First-principles data

We ran r²SCAN on ordered Ir-for-W substitution (1 per 16 W sites) in tungsten (Im-3m) (neutral W15Ir supercell, space group Pm-3m, uniaxial tension along [100], transverse stresses relaxed) and found that its transverse strain along [010] at 1% tensile strain is -0.3 %, its transverse strain along [010] at 2.5% tensile strain is -0.7 %, its transverse strain along [010] at 5% tensile strain is -1.4 %, its transverse strain along [010] at 7.5% tensile strain is -2.2 %, its transverse strain along [010] at 10% tensile strain is -3.0 % and its transverse strain along [010] at 12.5% tensile strain is -3.9 %.